Simulation summary

When the etch step (*O)2Si(CH3)2 + HF(g) + HF(g) → (*O)2SiF(CH3) + CH4(g) + HF(g) (HF replacing CH3, with a second HF as the proton's relay) on amorphous SiO2 with a surface Si-CH3 density of 4.1 nm⁻² (central Si with r(Si–O) = 1.64, 1.65 Å and r(Si–C) = 1.84, 1.85 Å before reaction, scissile bond 1.85 Å, A_cell = 1.45 nm²) is calculated with HSE06-D3(BJ)//r²SCAN+rVV10 (remark: not checked against measurements; a better way to the gas may need less; may include the release of crowding strain; one patch of a glass that a learned potential made; one site of one small amorphous model), the energy to remove the two co-adsorbed product molecules to the gas phase is 0.52 eV.

When MoO2Cl2 adsorbed on a full inhibitor layer of ethanethiol (bound by EtSH → C2H5S* + ½ H2; 5.0 per nm²) on clean (100) surface of TiN (1.78 nm² supercell, gas pressure 10 Pa) is calculated with transition-state theory on optB88-vdW//r²SCAN+rVV10 (remark: not checked against measurements; with estimated vibrations), the log10 of the equilibrium fractional coverage by the intact molecule at 400 °C, ignoring reactions is -10.7.

We ran PBE0-D3(BJ)//ωB97X-D3(BJ) on the SiF3 + F channel of gas-phase SiF4 dissociation (remark: not checked against measurements) and found that its D_0 is 6.74 eV.

We ran LAK on r²SCAN geometries on an O atom (bonded to 2 In and 1 Ga at 1.98 to 2.14 Å) in amorphous In-Ga-O with In:Ga = 2:1 (non-defective cell, melt-quench realization 2) (remark: such values missed their lab check; a learned potential made the glass) and found that its C_Q(¹⁷O) is 3.91 MHz.